Calculated properties

- tetragonal LaTi$_{2}$PdAu (space group I4mm, #107): vdW-DF-cx density of states within about 0.2 eV of the Fermi level 1.345 states/eV per atom
- L10 iron platinum, +2% uniaxial strain along [100]: HSE12s (remark: without LO-TO splitting) top optical phonon 215 cm⁻¹
- SnZrCl6 (space group R-3), +1.6% uniaxial strain along [0001], other dimensions held: SOGGA (remark: without LO-TO splitting) top optical phonon 321 cm⁻¹
- MgGaScSe2Te2 (space group #5): DFT-PBEsol hole mass (harmonic mean over directions) 0.841 m_e, shear modulus (Hill average) 10.00 GPa, Young's modulus (Hill average) 26.54 GPa, Poisson's ratio (Hill average) 0.327, longitudinal speed of sound in a polycrystal 2.973 km/s